Fe segregated at the Σ5 (310)[001] symmetric tilt grain boundary in fcc Cu (Cu substitutional site, 2.7 Å off the boundary plane, 1 solute/0.81 nm²) was studied in r2SCAN (remark: this method missed its lab check), where its energy of the segregated solute minus that of the solute on a substitutional site in bulk Cu equals -0.04 eV.

Ni at the Cu/SiO₂ coincidence phase boundary, (111) plane of Cu against the O-terminated (0001) plane of α-quartz SiO₂ (solute occupying the most open Cu site, one per 0.66 nm², surface cells matched 4:1, rotated by 0°, SiO₂ strained 2.8% and 2.8%) was studied in r2SCAN (remark: not checked against measurements; an idealized interface, with no sites tried inside the SiO2), where its energy of the segregated solute minus that of the solute on a substitutional site in bulk Cu equals 0.09 eV.

interfacial F at coincident Cu(111)/3C-SiC(-1-1-1) (C-terminated) (substituting at the Cu site of greatest compression, areal density one solute per 0.72 nm², 13:9 cell matching, rotation angle 13.9°, SiC in-plane strains of -1.4% and -1.4%) was studied in r2SCAN (remark: not checked against measurements; an idealized interface, with no sites tried inside the SiC), where its energy of the segregated solute minus that of the solute on a substitutional site in bulk Cu equals -0.51 eV.

interfacial Fe in the Cu(111)/Ti-TiN(111) coincidence interface (Ti-terminated TiN) (most stable interstitial site that displaces no host atom, one solute atom per 0.66 nm², matched at 4:3 surface cells, rotated by 30°, TiN strained by -2.4% and -2.4%) was studied in r2SCAN (remark: not checked against measurements; an idealized interface, with no sites tried inside the TiN), where its energy of the segregated solute minus that of the solute on a substitutional site in bulk Cu equals 0.91 eV.

Sn segregated to the coincidence interface between Cu(111) and Mo(110) (most compressed Cu site, 1.11 nm² per solute atom, 10:8 surface-cell supercell match, 5.3° in-plane twist, strain of 0.3% and -1.7% applied to Mo) was studied in r2SCAN (remark: not checked against measurements; an idealized interface, with no sites tried inside the Mo), where its energy of the segregated solute minus that of the solute on a substitutional site in bulk Cu equals 0.02 eV.

Sc at the Cu/β-Si₃N₄ coincidence phase boundary, (111) plane of Cu against (0001) plane of β-Si₃N₄ (substituting at the Cu site of greatest compression, areal density one solute per 0.50 nm², 9:1 cell matching, rotation angle 0°, Si₃N₄ in-plane strains of -0.3% and -0.3%) was studied in r2SCAN (remark: not checked against measurements; an idealized interface, with no sites tried inside the Si3N4), where its energy of the segregated solute minus that of the solute on a substitutional site in bulk Cu equals 0.27 eV.

In at the coherently matched interface of an h-BN bilayer with Cu(111) (substituting at the Cu site of greatest compression, areal density one solute per 0.66 nm², 1:1 cell matching, rotation angle 0°, BN in-plane strains of 0.7% and 0.7%) was studied in r²SCAN+rVV10 (remark: not checked against measurements; an idealized interface, with no sites tried inside the BN), where its energy of the segregated solute minus that of the solute on a substitutional site in bulk Cu equals 0.10 eV.